Simulation summary

alpha-Gd2NCl3, neutral missing chlorine atom (8-fold site), 24-atom host supercell by mBEEF (remark: doubtful) → total magnetic moment per cell 57 μB